- AgGaTe2 [P2_1/c]: r2SCAN+rVV10 energy separation ΔE to the next valence band 0.02 eV